Calculated properties

Calculations on the neutral B<sub>i</sub> defect in LiNiH<sub>3</sub> in No. 221 (40-atom supercell, referenced to the pure elements) with r2SCAN (remark: doubtful) yield a defect formation energy of 2.86 eV.
Calculations on the neutral In<sub>Hf</sub> defect in Hf<sub>2</sub>Zr<sub>2</sub>Co<sub>2</sub>In<sub>5</sub> in No. 10 (33-atom supercell, referenced to the pure elements) with SCAN+rVV10 (remark: doubtful: it includes the strain energy of another functional's geometry) yield a defect formation energy of 1.51 eV.